{"formula": "orthorhombic ZnGeO3", "sg": "Amm2", "case": "+2% strain applied along the [010] axis", "xc": "r2SCAN", "ΔE vs. the undeformed cell [meV atom⁻¹]": 3.649, "tension-positive uniaxial stress [GPa]": 4.152}
{"formula": "orthorhombic MgZn3S3Te", "sg": "Pmn21", "xc": "LDA", "remark": "doubtful: it includes the strain energy of another functional's geometry", "heat of formation [eV/atom]": -0.9}